DFT results

Task: estimate the rev-vdW-DF2//r2SCAN+rVV10 result for the etch step (*Si)3SiH + HCl(g) → (*Si)2SiHCl + *SiH (HCl breaking the Si-Si back bond) on Si(111) terminated with one H per outermost Si atom (cell area 1.15 nm²) (remark: not checked against measurements).
Answer: E_ads before reaction (negative = bound) -0.13 eV and reaction energy relative to the separated reactants 0.02 eV

Task: estimate the ωB97M-V//r2SCAN+rVV10 result for the reaction O-Mo(NtBu)2(NMe2)* + H2O → O-Mo(NtBu)2(OH)* + HNMe2 (co-reactant's ligand exchange; following O-H* + Mo(NtBu)2(NMe2)2 → O-Mo(NtBu)2(NMe2)* + HNMe2; the grafted Mo is bonded to one O of the surface) on α-cristobalite SiO₂(101) surface with a single-silanol density of 4.9 nm⁻² (surface supercell of 1.63 nm²) (remark: not checked against measurements).
Answer: E_ads before reaction (negative = bound) -0.66 eV, reaction energy from separated reactants to separated products 0.02 eV, reaction energy at the most stable site found, from separated reactants to separated products -0.05 eV, reaction energy from separated reactants to adsorbed products, before desorption -0.83 eV and energy of desorption of the gaseous product 0.85 eV